Crystal & System & Method & Remark & Result \\
\hline
clean (0001) facet of Ru & reaction RuO4 → RuO3* + O* at a full inhibitor layer of butylphosphonic acid (bound by BuPO3H2 → PC4H10O3* + ½ H2; 5.7 per nm²), lateral cell area 1.57 nm², under 10 Pa of gas & transition-state theory on rev-vdW-DF2//r2SCAN+rVV10 & not checked against measurements; each molecule is taken to wait as the bound ion; from a constrained structure, not a true saddle; includes a rearrangement of the surface; other bonds change too; the adsorbed precursor is ionized, so this holds only at about one per cell; the inhibitors move aside, over an unknown barrier; the reference layer relaxed to a lower form; the top may be a constrained point on the way into the layer; with estimated vibrations & log10 of the net rate per site in s⁻¹, ignoring competing reactions (150 °C) -21.5; log10 of the net rate per site in s⁻¹, ignoring competing reactions (250 °C) -17.2; log10 of the net rate per site in s⁻¹, ignoring competing reactions (350 °C) -14.3 \\
bare Cu(111) & reaction [Cl]* + Ru(EtCp)2 → EtCp* + [Cl]Ru(EtCp) (Ru(EtCp)2 = bis(ethylcyclopentadienyl)ruthenium) at a full inhibitor layer of trichloro(propyl)silane (bound by Si(nPr)Cl3 → SiC3H7Cl2* + Cl*; 2.0 per nm²), less one molecule per cell,, 1.48 nm² cell, gas at 10 Pa & transition-state theory on optB88-vdW//r2SCAN+rVV10 & not checked against measurements; a lower path may exist; from a constrained structure, not a true saddle; the products lie above the transition state; with estimated vibrations & log10 of the net rate per site in s⁻¹, ignoring competing reactions (150 °C) -18.5; log10 of the net rate per site in s⁻¹, ignoring competing reactions (250 °C) -13.6; log10 of the net rate per site in s⁻¹, ignoring competing reactions (350 °C) -11.0 \\
bare W(110) & reaction Hf(NMe2)4 → C8H23HfN4* + H* (by C-H scission; Hf(NMe2)4 = tetrakis(dimethylamido)hafnium) at a full inhibitor layer of acetic acid (bound by AcOH → C2H3O2* + ½ H2; 7.4 per nm²), less one molecule per cell,, 1.48 nm² cell, gas at 10 Pa & transition-state theory on r2SCAN+rVV10 & not checked against measurements; a product has no bond to the surface, and might desorb; assumes that the H is carried off; with estimated vibrations & log10 of the net rate per site in s⁻¹, ignoring competing reactions (150 °C) -25.2; log10 of the net rate per site in s⁻¹, ignoring competing reactions (250 °C) -21.7; log10 of the net rate per site in s⁻¹, ignoring competing reactions (350 °C) -19.3 \\
amorphous Al2O3 surface bearing 7.2 OH groups per nm² & reaction O-H* + WF6 → O-WF5* + HF, lateral cell area 1.11 nm², under 10 Pa of gas & transition-state theory on ωB97M-V//r2SCAN+rVV10 & r2SCAN+rVV10 missed its lab check on sticking probabilities; a higher saddle may lie on the way; includes a surface proton's move; one patch of a glass that a learned potential made; other bonds change too; the slab has a lower form & log10 of the net rate per site in s⁻¹, ignoring competing reactions (150 °C) -1.8; log10 of the net rate per site in s⁻¹, ignoring competing reactions (250 °C) 1.3; log10 of the net rate per site in s⁻¹, ignoring competing reactions (350 °C) 3.2; log10 of the net rate per site in s⁻¹, ignoring competing reactions (450 °C) 3.3 \\
NH2/NH-terminated amorphous Si3N4 (4.3 NH2/nm², 4.3 NH/nm²) & reaction N-H* + HfCl4 → N-HfCl3* + HCl at a full inhibitor layer of benzoic acid (bound by PhCOOH + NH2* → C7H5O2* + NH3; 4.3 per nm²), lateral cell area 1.16 nm², under 10 Pa of gas & transition-state theory on r2SCAN+rVV10 & not checked against measurements; from a constrained structure, not a true saddle; its edge-sharing tetrahedra may be unusually reactive; one patch of a glass that a learned potential made; the final products' energy is unknown; the slab has a lower form; with estimated vibrations & log10 of the net rate per site in s⁻¹, ignoring competing reactions (150 °C) -33.8; log10 of the net rate per site in s⁻¹, ignoring competing reactions (250 °C) -27.7; log10 of the net rate per site in s⁻¹, ignoring competing reactions (350 °C) -23.5 \\
amorphous SiO2 surface bearing 4.1 OH groups per nm² & reaction Ru(tmm)(CO)3 → Ru(tmm)(CO)2* + CO (Ru(tmm)(CO)3 = tricarbonyl(trimethylenemethane)ruthenium) at a full inhibitor layer of (tert-butyl)(dimethylamino)dimethylsilane (bound by SiMe2(tBu)(NMe2) + H* → SiC6H15* + C2H7N; 2.1 per nm²), lateral cell area 1.45 nm², under 10 Pa of gas & transition-state theory on optB88-vdW//r2SCAN+rVV10 & not checked against measurements; from a constrained structure, not a true saddle; one patch of a glass that a learned potential made; the slab has a lower form; with estimated vibrations & log10 of the net rate per site in s⁻¹, ignoring competing reactions (150 °C) -17.3; log10 of the net rate per site in s⁻¹, ignoring competing reactions (250 °C) -14.3; log10 of the net rate per site in s⁻¹, ignoring competing reactions (350 °C) -12.2 \\
TiN(111), with a full layer of F in the places of the next N & reaction F* + BuSH → SBu* + HF (BuSH = butanethiol), 0.93 nm² cell, gas at 10 Pa & transition-state theory on optB88-vdW//r2SCAN+rVV10 & r2SCAN+rVV10 missed its lab check on sticking probabilities & log10 of the net rate per site in s⁻¹, ignoring competing reactions (150 °C) -16.4; log10 of the net rate per site in s⁻¹, ignoring competing reactions (250 °C) -13.6; log10 of the net rate per site in s⁻¹, ignoring competing reactions (350 °C) -11.6; log10 of the net rate per site in s⁻¹, ignoring competing reactions (450 °C) -10.2 \\
Cu2O(100) with 5.6 bridging OH per nm² (a model of copper's native oxide) & reaction O-H* + HfCp(OMe)3 → O-Hf(OMe)3* + CpH (HfCp(OMe)3 = (cyclopentadienyl)trimethoxohafnium), 1.43 nm² cell, gas at 10 Pa & transition-state theory on r2SCAN+rVV10 & this method missed its lab check on sticking probabilities; with estimated vibrations & log10 of the net rate per site in s⁻¹, ignoring competing reactions (150 °C) 1.3; log10 of the net rate per site in s⁻¹, ignoring competing reactions (250 °C) 0.2; log10 of the net rate per site in s⁻¹, ignoring competing reactions (350 °C) -0.5; log10 of the net rate per site in s⁻¹, ignoring competing reactions (450 °C) -1.0 \\
clean (110) facet of Mo & reaction [C4H9S]* + Mo(NMe2)4 → NMe2* + [C4H9S]Mo(NMe2)3 (Mo(NMe2)4 = tetrakis(dimethylamido)molybdenum) at a full inhibitor layer of butanethiol (bound by BuSH → C4H9S* + ½ H2; 5.9 per nm²), less one molecule per cell,, lateral cell area 1.54 nm², under 10 Pa of gas & transition-state theory on rev-vdW-DF2//r2SCAN+rVV10 & not checked against measurements; from a constrained structure, not a true saddle; its electronic state is in doubt; the final products' energy is unknown; with estimated vibrations & log10 of the net rate per site in s⁻¹, ignoring competing reactions (150 °C) -80.5; log10 of the net rate per site in s⁻¹, ignoring competing reactions (250 °C) -66.2; log10 of the net rate per site in s⁻¹, ignoring competing reactions (350 °C) -56.4 \\
clean (0001) facet of Co & reaction [C2H5O]* + Hf(NMe2)4 → NMe2* + [C2H5O]Hf(NMe2)3 (Hf(NMe2)4 = tetrakis(dimethylamido)hafnium) at a full inhibitor layer of ethanol (bound by EtOH → C2H5O* + ½ H2; 5.4 per nm²), lateral cell area 1.47 nm², under 10 Pa of gas & transition-state theory on optB88-vdW//r2SCAN+rVV10 & not checked against measurements; an unconfirmed saddle; the separated products may be too high; with estimated vibrations & log10 of the net rate per site in s⁻¹, ignoring competing reactions (150 °C) -23.0; log10 of the net rate per site in s⁻¹, ignoring competing reactions (250 °C) -19.6; log10 of the net rate per site in s⁻¹, ignoring competing reactions (350 °C) -17.3 \\
amorphous HfO2 surface bearing 6.7 OH groups per nm² & reaction O-H* + Hf(NMe2)4 → O-Hf(NMe2)3* + HNMe2 (Hf(NMe2)4 = tetrakis(dimethylamido)hafnium) at a full inhibitor layer of benzenethiol (bound by PhSH + OH* → C6H5S* + H2O; 4.2 per nm²), less one molecule per cell,, lateral cell area 1.19 nm², under 10 Pa of gas & transition-state theory on ωB97M-V//r2SCAN+rVV10 & not checked against measurements; a surface atom is drawn up, over an unknown barrier; from a constrained structure, not a true saddle; one patch of a glass that a learned potential made; the separated products may be too high; with estimated vibrations & log10 of the net rate per site in s⁻¹, ignoring competing reactions (150 °C) -13.1; log10 of the net rate per site in s⁻¹, ignoring competing reactions (250 °C) -11.6; log10 of the net rate per site in s⁻¹, ignoring competing reactions (350 °C) -10.6 \\
amorphous TiO2 at a coverage of 4.1 OH/nm² after conversion of one O-H* site to O-Ru(EtCp)* by Ru(EtCp)₂ with release of EtCpH & reaction Ru(EtCp)* + H2 → RuH* + EtCpH, lateral cell area 1.46 nm², under 10 Pa of gas & transition-state theory on HSE06-D3(BJ)//r2SCAN+rVV10 & not checked against measurements; a lower path may exist; includes a rearrangement of the surface; one patch of a glass that a learned potential made; other bonds change too; the adsorbed molecule has a nearly broken bond; the saddle may be that of another motion; with estimated vibrations & log10 of the net rate per site in s⁻¹, ignoring competing reactions (150 °C) -41.4; log10 of the net rate per site in s⁻¹, ignoring competing reactions (250 °C) -33.1; log10 of the net rate per site in s⁻¹, ignoring competing reactions (350 °C) -27.4; log10 of the net rate per site in s⁻¹, ignoring competing reactions (450 °C) -23.2 \\
amorphous Ta2O5 with 4.7 OH per nm² & reaction O-H* + Ru(C6H6)(chd) → O-Ru(chd)(C6H6·H)* (Ru(C6H6)(chd) = (benzene)(1,3-cyclohexadiene)ruthenium), 1.27 nm² cell, gas at 10 Pa & transition-state theory on optB88-vdW//r2SCAN+rVV10 & r2SCAN+rVV10 missed its lab check on sticking probabilities; a lower path may exist; one patch of a glass that a learned potential made; the product can fall back, so it assumes a further step that takes 1 s; the slab has a lower form; with estimated vibrations & log10 of the net rate per site in s⁻¹, ignoring competing reactions (150 °C) -7.6; log10 of the net rate per site in s⁻¹, ignoring competing reactions (250 °C) -8.1; log10 of the net rate per site in s⁻¹, ignoring competing reactions (350 °C) -9.2; log10 of the net rate per site in s⁻¹, ignoring competing reactions (450 °C) -9.9 \\